Computed values

formula & symmetry & functional & density [g/cm³] & energy above competing phases [meV/atom] & cohesive energy [eV/atom] & states at Fermi level [per eV per atom] \\
\hline
Cu1 Nb6 Te1 & Pm$\bar{3}$, #200 & r²SCAN & 8.87 & 86 & 5.64 & 1.19 \\